Calculated properties

| Compound | Symmetry | Theory | Result |
|---|---|---|---|
| layered LiRhO2 | R-3m | r²SCAN | calculated density 6.27 g/cc; E_hull (compound itself excluded from the hull) -15 meV per atom; cohesive energy per atom 4.60 eV per atom |
| NaBeBO3 | P63/m | r²SCAN | E_f -2.60 eV per atom |
| Al₂CaS₄ | I4̄ | PBEsol | largest longitudinal piezoelectric stress constant 0.69 C/m2; maximum longitudinal piezoelectric strain coefficient d 20.8 pC/N; largest longitudinal piezoelectric voltage constant (g_33,max) 184.3 mV m/N; largest shear piezoelectric strain coefficient in any orientation 66.2 pC/N; hydrostatic piezoelectric coefficient d_h 0.0 pC/N; max. k_t² 8.6 % |
| AcNaGeS₄ | P2₁ | r²SCAN | calculated E_g (direct) 3.16 eV |
| NbS₂Br₂ | P1̄ | r2SCAN+rVV10 | E_f -1.01 eV per atom |
| AlBe₂Ir | Fm3̄m | r2SCAN, from the optical spectrum | free-carrier plasma frequency ω_p 7.74 eV |
| SrMg4Sb2Te2 | R-3m | r²SCAN | highest hole effective mass in any crystal direction 2.56 m_0; energy separation between the highest and second-highest valence bands at the VBM k-point 0.00 eV; minimum interband spacing to the next-higher band over near-edge electron states 0.08 eV; closest approach in energy of the top valence band to the next lower band around the VBM 0.00 eV; N_v*K* (electrons, r2SCAN) 10.1 |
| Sr2Pd2Ag | Immm | r²SCAN | volume per atom 24.4 Å3/atom |
| BaC₂O₂N₂ | R3̄ | r2SCAN+rVV10 | calculated E_gap 5.04 eV |
| SnHg₂F₃ | R3̄m | r2SCAN+rVV10 | minimum plasma energy over polarizations 0.53 eV; solar absorptance of a flat surface 42 %; localised surface plasmon Q factor (−ε_1/ε_2) for 633 nm light 1.91; 633 nm reflectivity 60 % |
| NOF | Pmn2₁ | rev-vdW-DF2 | volume per atom 14.7 Å3/atom |
| In₂Pd₂Sr | I4/mmm | r2SCAN, from the optical spectrum | free-carrier plasma frequency ω_p 5.11 eV |